DFT results

Formula, Space group, System, Theory, Remark, Result, experimental value
triclinic NiTa₂Cl₁₂, P1̄, -, r2SCAN+rVV10, -, formation energy -1.51 eV/atom, -
hexagonal VPtAl, P6₃/mmc, on the lattice of MnPtAl, DFT-LDA, -, magnetic moment 0.00 μB/atom, -
rhombohedral AmBi, R3̄m, -, r²SCAN, -, formation energy -0.79 eV/atom, -
orthorhombic SrAu₂SnSe₄, I222, at 8 GPa, r²SCAN, -, volume 23.9 Å³/atom, -
rhombohedral NiZrO₃, R3̄, -, HSE, doubtful: two programs disagree under PBEsol, calculated band gap 5.06 eV, -
orthorhombic Sr₄O₂TeSe, Amm2, -, r2SCAN+rVV10, -, onset of strong absorption (10 per μm) 3.703 eV; reflectance at 589 nm 15.62 %; refractive index at 589 nm 2.307; extinction coefficient at 589 nm 0.003; refractive index at 193 nm 1.756; extinction coefficient at 193 nm 1.616, -
SbCl5, P63/mmc, -, rev-vdW-DF2, -, electron effective mass 0.41 m_e, -
NbTaCo10, P312, at 1.5 GPa, r²SCAN, -, lattice constant a 4.416 Å; lattice constant c 8.286 Å; density 10.24 g/cm³; mean distance to the nearest neighbour 2.499 Å; mean distance from the Ta site to its 12 nearest neighbours 2.552 Å, -
monoclinic Ca₂ZnO₂I₂, C2/m, -, GGA-PBEsol, without LO-TO splitting, highest zone-center phonon 625 cm-1, -
Zr2GeSbTe2, P-4m2, -, MS-PBEl, -, calculated band gap 0.00 eV, -
tetragonal zirconium orthogermanate, P4/nbm, +2% biaxial strain in the (001) plane, GGA-PBEsol, doubtful, hole mass (harmonic mean over directions) 1.011 m_e, -
monoclinic Sr₂ZnGeN, P2₁/m, -, GGA-PBEsol, -, lattice constant a 7.118 Å; lattice constant b 3.758 Å; lattice constant c 8.944 Å; density 4.808 g/cm³; mean distance to the nearest neighbour 2.280 Å; β of the conventional cell 109.1 °, -
rhombohedral PdAu₆, R3̄m, -, r²SCAN, -, volume 17.3 Å³/atom, -
tetragonal CoNi₄Fe₃, I4/mmm, on the lattice of CoPt4Fe3, v2-sregTM, "doubtful: the cells may be in different spin or electronic states, so their differences needn't come from the stated change", magnetic moment 1.43 μB/atom, -
trigonal HfV₃Pb₂C₂, P3m1, -, BLYP, doubtful: it includes the strain energy of another functional's geometry, formation energy -0.25 eV/atom, -
hexagonal silver aluminium oxide, P6₃/mmc, "+2.4% biaxial strain in the (11-20) plane, other dimensions held", MS0, -, onset of strong absorption (10 per μm) 3.045 eV; reflectance at 589 nm 20.01 %; refractive index at 589 nm 2.619; extinction coefficient at 589 nm 0.000; refractive index at 193 nm 0.849; extinction coefficient at 193 nm 0.832, -
monoclinic ordered Hf₀.₂₅Ti₀.₇₅Se₂, C2/m, at 1 GPa, r²SCAN, -, lattice constant a 11.49 Å; lattice constant b 7.231 Å; lattice constant c 6.455 Å; density 5.906 g/cm³; mean distance to the nearest neighbour 2.518 Å; shortest distance from Se to its first shell of neighbours 2.508 Å, -
rhombohedral perovskite LaCuO₃, -, -, PBEsol+DMFT, -, largest lasting moment of a d shell in the paramagnet 0.109 μB; largest instantaneous moment of a d shell 0.941 μB; mass enhancement of the quasiparticles 1.316, -
monoclinic LiCdCl₃, C2/m, -, r2SCAN+D3(BJ), -, formation energy -1.59 eV/atom, -
tetragonal LaTa₂Si₂C, P4/mmm, -, rVV10, -, formation energy -0.54 eV/atom, -
orthorhombic ordered Sn₀.₂₅Ge₀.₇₅, Imm2, -, r2SCAN+rVV10, -, density 5.491 g/cm³; mean distance to the nearest neighbour 2.492 Å; lattice constant a 4.141 Å; lattice constant b 13.69 Å; lattice constant c 7.182 Å; mean distance from the Sn site to its 4 nearest neighbours 2.626 Å, -
monoclinic divanadium trioxide, C2/m, -, r²SCAN, -, lattice constant a 10.88 Å; lattice constant b 2.746 Å; lattice constant c 6.825 Å; density 5.207 g/cm³; mean distance to the nearest neighbour 1.898 Å; β of the conventional cell 110.4 °, V2O3 (R-3c): density = 4.87 g/cm³ (293 K)
monoclinic ordered Ge₀.₇₅Si₀.₂₅, C2/m, -, GGA-PBEsol, -, calculated band gap 0.35 eV, -
Hg2GeSiP4, I-4, -, GGA-PBEsol, -, volume 21.7 Å³/atom, -